First-principles data

Within PBEsol, the (110) face of monoclinic Ba4Sr3Ca2 intermetallic [C2/m] (d_slab = 12.5 Å) is found to have a work function of 2.53 eV.

The (0001) face of rhombohedral Fe3Ni intermetallic [R-3m] (d_slab = 4.8 Å) was studied in r2SCAN+rVV10, where its work function equals 4.17 eV.